Computed values

When a silicon substitutional on boron in wurtzite BP is calculated with r2SCAN with HSE06 band edges, the ε(+/0) − Ev is 1.65 eV and the Ec − ε(+/0) is 0.06 eV.